Simulation summary

baddeleyite-type hafnium(IV) oxide, Zr-Cu pair (Zr_Hf–Cu_i), charge 0, spin 1/2, about C1 symmetry, nucleus: Hf with 7 O at 2.04 to 2.25 Å, 3.41 Å from the atom with the most spin by HSE06 (remark: this charge is never the stable one) -> ∫(ρ↑ − ρ↓) dV over the atom's Voronoi cell 0.011 electrons, site-projected net spin of s character (PAW sphere) 0.001 electrons, atomic d spin population ρd (PAW sphere) 0.010 electrons
4H-carborundum (space group P63mc, hexagonal), Pt interstitial (Pt_i), 4H polytype, charge +1, spin 1/2, about C1 symmetry, nucleus: Si with 3 C at 1.79 to 2.03 Å and 1 Pt at 2.14 Å, 2.95 Å from the atom with the most spin by DD-PBE0 on HSE06 geometries -> ∫(ρ↑ − ρ↓) dV over the atom's Voronoi cell 0.011 electrons